VS2 (vanadium disulfide), freestanding sheet, +1% biaxial strain in its plane by PBEsol+U → E_vac − E_CBM 5.88 eV
GeSc2Se2Te2 (space group Imm2) by PBEsol → cell volume per atom 25.4 Å3/atom
Mg2GeSiO6 (space group R3), -2% biaxial strain in the (0001) plane by SevenNet-0 (machine-learned potential) → cell volume per atom 9.3 Å3/atom
ScTlS2 (space group P63/mmc), -1% biaxial strain in the (10-10) plane by LDA → elastic strain energy 1.778 meV atom⁻¹, avg. in-plane stress (+ = tension) -1.340 GPa